one-shot HSE06 on r²SCAN+rVV10 orbitals and geometries gives a freestanding HfO2 membrane with (110) faces and 6 cation layers, derived from the tetragonal P42/nmc polymorph (indexed using lattice constants 3.6 × 3.6 × 5.2 Å, O-to-N exchange, 1 × (3 O out, 2 N in) per face per lateral cell of 26 Å²) (remark: not checked against measurements; it may have no barrier to the lower form; the bare film was held to its symmetry; only metastable) an energy change from the bare film (per 3 O replaced by 2 N, taking up NH3 and giving off H2O, negative if favorable) of 4.278 eV and a change in ionisation energy from the bare film (from the bulk band edge, mean of both faces) of 0.20 eV.
ωB97M-V//ωB97X-D3(BJ) gives the gas-phase dissociation Te(NHMe)2⁻ → Te(NHMe) + NHMe⁻ (remark: not checked against measurements) a dissociation energy at 0 K of 1.81 eV.
DFT (r2SCAN) predicts that N on O's site in amorphous In-Ga-Zn oxide (In:Ga:Zn = 2:1:3) (charge 0, with N bonded to Ga at 1.89 Å, Zn at 1.92 Å, Ga at 2.00 Å) (remark: a learned potential made the glass) has a Bader charge of that N of -1.20 e.
HSE06 on r²SCAN+rVV10 geometries gives tetragonal P42/nmc HfO2 with Gd substituting 12.5% of the cation sites and charge-compensating vacancies on 3.12% of the O sites (in-plane cell vectors of the polar phase's (111) plane scaled by -2% biaxial strain, own orientation of lowest energy, one special quasi-random Hf28Gd4O62 cell) (remark: not checked against measurements; the tetragonal cell is distorted, and is tetragonal only on average; 4f levels left out) a calculated band gap (counting any defect levels) of 6.03 eV.